Q: What does r2SCAN give for the 193Ir Mössbauer spectrum of BaIrO4 (P-1)?
A: The isomer shift at Ir nuclei with respect to a metallic Ir absorber is 1.04 mm/s.

Q: What does r2SCAN give for the 193Ir Mössbauer spectrum of FeScIrO6 (P-31c)?
A: The isomer shift at Ir nuclei with respect to a metallic Ir absorber is 0.70 mm/s.